4H-carborundum, substitutional Cu impurity at the Si site, 4H polytype, charge -3, on the Si site with 4 C at 1.89 to 1.90 Å, atom: Si with 4 C at 1.80 to 1.91 Å, 3.0 Å from the defect
functional: PBEsol ΔSCF on r²SCAN geometries
remark: such values missed their lab check; the frozen core may make Si's shifts 10 to 20% too large
Si 2p XPS chemical shift vs. the equivalent site in the defect-free crystal: -1.41 eV
ΔEB(Si 2p) relative to the perfect-crystal Si site average: -1.39 eV

SiO2/Si(110), Si atom (bonded to 3 Si at 2.33 to 2.38 Å; 2.1 Å from the defect's centre; 3.0 Å into the Si from the interface) at a Si vacancy (charge -2; 2.9 Å into the Si from the interface) in a stack
functional: r²SCAN ΔSCF on HSE06 geometries
remark: atoms' shifts narrowly missed their lab check; one small model of the interface; the frozen core made Si's shifts 12% too large in test molecules
Si 2p core-level binding-energy shift ΔEB from the average peak position inside the pristine silicon: -1.36 eV

HfO2/SiO2 on Si0.75Ge0.25(001) strained to Si, Si atom (bonded to 1 N at 1.84 Å, 2 Si at 2.38 to 2.49 Å and 1 Ge at 2.53 Å; bonded to the added N; 1.8 Å into the Si0.75Ge0.25 from the Si0.75Ge0.25/SiO2 interface at the channel's upper face) at N on Si's site with added H (charge 0; 3.2 Å into the Si0.75Ge0.25 from the Si0.75Ge0.25/SiO2 interface at the channel's upper face) in a stack
functional: HSE06 ΔSCF
remark: atoms' shifts narrowly missed their lab check; one small model of the interface; the alloy is an ordered stand-in; the frozen core made Si's shifts 12% too large in test molecules
Si 2p BE shift vs. the same atom without the defect: 1.03 eV

monoclinic HfO2(001) film on an amorphous SiO2 substrate, Si atom (bonded to 3 O at 1.66 to 1.71 Å and 1 Hf at 3.08 Å; 1.3 Å from the defect's centre; 0.7 Å into the amorphous SiO2 from the interface) at an O vacancy (charge 0; 0.6 Å into the amorphous SiO2 from the interface) in a stack
functional: HSE06 ΔSCF
remark: atoms' shifts narrowly missed their lab check; one small model of the interface; the frozen core made Si's shifts 12% too large in test molecules
Si 2p BE shift vs. the same atom without the defect: -1.32 eV

SiO2 on the polar faces of 4H-SiC (model 3), Si atom (bonded to 2 O at 1.64 to 1.67 Å, 1 C at 1.94 Å and 1 Si at 2.50 Å; 1.4 Å from the defect's centre; 1.3 Å into the amorphous SiO2 from the interface at the C face (000-1) of 4H-SiC) at an O vacancy (charge 0; 1.7 Å into the amorphous SiO2 from the interface at the C face (000-1) of 4H-SiC) in a stack
functional: r²SCAN ΔSCF on HSE06 geometries
remark: atoms' shifts narrowly missed their lab check; one small model of the interface; the frozen core made Si's shifts 12% too large in test molecules; includes this model's interface dipole
Si 2p binding energy shift with respect to the average in the interior of defect-free 4H-SiC: 1.34 eV

Si4O5N2/Si(001), Si atom (bonded to 1 S at 2.13 Å and 3 Si at 2.31 to 2.34 Å; bonded to the added S; 1.3 Å into the Si from the interface) at a Si dangling bond (backed by three Si, a model of the Pb1 centre) with added SH (charge 0; 0.4 Å into the Si from the interface) in a stack
functional: HSE06 ΔSCF
remark: atoms' shifts narrowly missed their lab check; one small model of the interface; the frozen core made Si's shifts 12% too large in test molecules
Si 2p core-level binding-energy shift ΔEB from the average peak position inside the pristine silicon: 0.22 eV

amorphous SiO2 capped with amorphous Hf0.5Zr0.5O2, Si atom (bonded to 4 O at 1.60 to 1.65 Å; 3.4 Å from the defect's centre; 2.3 Å into the amorphous SiO2 from the interface) at interstitial H (charge +1; 2.0 Å into the amorphous SiO2 from the interface) in a stack
functional: PBEsol ΔSCF on HSE06 geometries
remark: atoms' shifts narrowly missed their lab check; one small model of the interface; the frozen core made Si's shifts 12% too large in test molecules; not converged with the cell's size
Si 2p BE shift vs. the same atom without the defect: 0.22 eV
initial-state component of the Si 2p CLS vs. the same atom in the defect-free cell: 0.20 eV

SiO2 on the Si3N4 substrate, Si atom (bonded to 1 O at 1.62 Å and 3 N at 1.72 to 1.79 Å; bonded to the added O; 3.1 Å into the amorphous Si3N4 from the interface) at interstitial O (charge 0; 2.4 Å into the amorphous Si3N4 from the interface) in a stack
functional: r²SCAN ΔSCF on HSE06 geometries
remark: atoms' shifts narrowly missed their lab check; one small model of the interface; atoms move off their sites; the frozen core made Si's shifts 12% too large in test molecules
core-level shift (CLS) of Si 2p from its mean binding energy inside the pristine (defect-free) amorphous Si3N4: 0.60 eV

Si3N4/Si(111), Si atom (bonded to 3 N at 1.76 to 1.87 Å and 1 Si at 2.50 Å; 2.1 Å from the defect's centre; 1.1 Å into the amorphous Si3N4 from the interface) at an N vacancy (charge -1; 1.2 Å into the amorphous Si3N4 from the interface) in a stack
functional: PBEsol ΔSCF on HSE06 geometries
remark: atoms' shifts narrowly missed their lab check; one small model of the interface; the frozen core made Si's shifts 12% too large in test molecules; includes this model's interface dipole
Si 2p core-level binding-energy shift ΔEB from the average peak position inside the pristine silicon: 0.57 eV
Si 2p ΔBE (initial-state part, ref. mean BE inside the Si without the defect): 0.26 eV
final-state contribution to the Si 2p core-level shift relative to the mean line inside defect-free Si: 0.31 eV

SiO2 on the polar faces of GaN, Si atom (bonded to 3 O at 1.62 to 1.65 Å and 1 Ga at 2.49 Å; 2.9 Å from the defect's centre; 1.7 Å into the amorphous SiO2 from the interface at the Ga face (0001) of GaN) at an O vacancy with added H (charge -1; 0.9 Å into the amorphous SiO2 from the interface at the Ga face (0001) of GaN) in a stack
functional: PBEsol ΔSCF on HSE06 geometries
remark: atoms' shifts narrowly missed their lab check; one small model of the interface; atoms move off their sites; the frozen core made Si's shifts 12% too large in test molecules
Si 2p BE shift vs. the same atom without the defect: -1.18 eV
initial-state component of the Si 2p CLS vs. the same atom in the defect-free cell: -0.58 eV
final-state term of ΔEB(Si 2p) relative to the same atom in the defect-free model: -0.60 eV

SiO2 on Si0.5Ge0.5(001) strained to Si, Si atom (bonded to 1 O at 1.66 Å, 1 Ge at 2.32 Å and 2 Si at 2.32 to 2.61 Å; 1.4 Å from the defect's centre; 0.9 Å into the Si0.5Ge0.5 from the interface) at an O vacancy (charge 0; 0.4 Å into the Si0.5Ge0.5 from the interface) in a stack
functional: HSE06 ΔSCF
remark: atoms' shifts narrowly missed their lab check; one small model of the interface; the alloy is an ordered stand-in; the frozen core made Si's shifts 12% too large in test molecules
Si 2p core-level shift relative to the mean binding energy inside defect-free Si0.5Ge0.5: 0.89 eV